First-principles data

Al$_{0.8}$Hf$_{0.2}$O$_{0.97}$N$_{0.42}$ deposited on 4H-SiC by dielectric-dependent PBE0 (remark: a learned potential made the glass) => theoretical energy gap of the insulator 5.13 eV
BaZrO$_3$ deposited on 4H-SiC by dielectric-dependent PBE0 (remark: a learned potential made the glass) => theoretical energy gap of the insulator 5.39 eV
CaZrO$_3$ deposited on 4H-SiC by dielectric-dependent PBE0 (remark: a learned potential made the glass) => theoretical energy gap of the insulator 5.85 eV
Al$_{0.7}$Sr$_{0.3}$O$_{1.35}$ deposited on GaN by dielectric-dependent PBE0 (remark: a learned potential made the glass) => theoretical energy gap of the insulator 6.61 eV
Al$_{0.5}$La$_{0.5}$O$_{0.91}$N$_{0.39}$ deposited on GaN by dielectric-dependent PBE0 (remark: a learned potential made the glass) => theoretical energy gap of the insulator 4.23 eV
Sc$_{0.5}$Y$_{0.5}$O$_{1.09}$N$_{0.27}$ deposited on 4H-SiC by dielectric-dependent PBE0 (remark: a learned potential made the glass) => theoretical energy gap of the insulator 4.12 eV
La$_{0.6}$Zr$_{0.4}$O$_{1.24}$N$_{0.31}$ deposited on 4H-SiC by dielectric-dependent PBE0 (remark: a learned potential made the glass) => theoretical energy gap of the insulator 4.15 eV
Al$_{0.7}$Ti$_{0.3}$O$_{1.65}$ deposited on GaN by dielectric-dependent PBE0 (remark: a learned potential made the glass) => theoretical energy gap of the insulator 6.06 eV